First-principles data

[PW6B95-D3(BJ) on a saddle from the learned potential OrbMol-v2] vapor-phase conversion of MoBr4 into MoH(NH2)Br4 via NH3 oxidative addition (remark: not checked against measurements; DFT didn't confirm this saddle): transition-state electronic energy relative to the separated reactants (triplet path) = 206.7 kJ/mol